Calculated properties

1. V2RhGa (P4/mmm, No. 123): MS-PBEl density of states N(E) averaged over approximately EF ± 0.2 eV 0.980 states/eV per atom
2. La2Ru2GeSi (P4mm, No. 99), pressure: 2 GPa: r²SCAN density of states N(E) averaged over approximately EF ± 0.2 eV 0.733 states/eV per atom
3. WPt2 (Cmcm, No. 63): GGA-PBEsol density of states N(E) averaged over approximately EF ± 0.2 eV 0.422 states/eV per atom, isotropically averaged Drude plasma energy 3.809 eV, ρ × λ (directional average) 17.21 10⁻¹⁶ Ω m²
4. ScGe2 (scandium digermanide) (Cmcm, No. 63), +2.4% strain applied along the [001] axis: PBEsol+SOC density of states N(E) averaged over approximately EF ± 0.2 eV 0.400 states/eV per atom
5. La2Y2PSbBi2 (P2/m), +1.2% biaxial strain in the (100) plane: LDA density of states N(E) averaged over approximately EF ± 0.2 eV 0.167 states/eV per atom, E_strain 2.429 meV/atom, average in-plane stress (tensile positive) 1.105 GPa
6. Ba2MnZn2As2O2 (I4/mmm): r²SCAN+SOC density of states N(E) averaged over approximately EF ± 0.2 eV 0.052 states/eV per atom, maximum site-projected spin moment 4.370 Bohr magnetons, largest magnitude of the atomic orbital moment μL 0.003 Bohr magnetons
7. AgSb2Sn (P4mm, No. 99): HSE density of states N(E) averaged over approximately EF ± 0.2 eV 0.463 states/eV per atom, mean Fermi speed 10.15 10⁵ m/s
8. BaCu2Al (R-3m, No. 166): MS2 density of states N(E) averaged over approximately EF ± 0.2 eV 0.536 states/eV per atom, mean Fermi speed 5.581 10⁵ m/s
9. SrZn4Si3 (P4/mmm, No. 123), in the unit cell of CaZn4Si3: mBEEF density of states N(E) averaged over approximately EF ± 0.2 eV 0.182 states/eV per atom
10. CdRhNiIn (F-43m, No. 216): rMS-RPBEl density of states N(E) averaged over approximately EF ± 0.2 eV 0.617 states/eV per atom, mean Fermi speed 4.422 10⁵ m/s
11. TaNiAl (P-6m2, No. 187), in the unit cell of TaNiGa: r²SCAN+rVV10 density of states N(E) averaged over approximately EF ± 0.2 eV 0.627 states/eV per atom, mean Fermi speed 2.638 10⁵ m/s, degree of spin polarisation around EF -32.82 %, maximum site-projected spin moment 0.212 Bohr magnetons
12. AuPt (P-6m2, No. 187): HSE12s density of states N(E) averaged over approximately EF ± 0.2 eV 0.504 states/eV per atom, mean Fermi speed 7.302 10⁵ m/s
13. MgYAuGa (F-43m, No. 216), +2% strain applied along the [110] axis: LDA (remark: doubtful) density of states N(E) averaged over approximately EF ± 0.2 eV 0.330 states/eV per atom, mean Fermi speed 8.250 10⁵ m/s
14. VTl2F4 (I4/mmm, No. 139), (001) in-plane biaxial strain of +2.4%, no out-of-plane cell relaxation: GGA-PBEsol density of states N(E) averaged over approximately EF ± 0.2 eV 0.512 states/eV per atom, degree of spin polarisation around EF 77.24 %, maximum site-projected spin moment 2.125 Bohr magnetons, E_strain 7.153 meV/atom, average in-plane stress (tensile positive) 2.608 GPa
15. Ru2O5 (C2/m, No. 12): HSE03 density of states N(E) averaged over approximately EF ± 0.2 eV 0.178 states/eV per atom
16. LuIr (P6_3/mmc, No. 194): optB88-vdW density of states N(E) averaged over approximately EF ± 0.2 eV 0.952 states/eV per atom, mean Fermi speed 3.458 10⁵ m/s, Hill shear modulus 42.32 GPa, Hill-averaged Young's modulus 114.0 GPa, C11 158.7 GPa, C12 80.75 GPa